1. Li<sub>4</sub>TlBiO<sub>6</sub> [C2, no. 5]: r2SCAN shifted to the HSE06 gap 589 nm refractive index for polarization 43° off the c-axis 2.10, index of refraction for b-polarized light (589 nm) 2.13, principal refractive index at 589 nm (24° from a) 2.13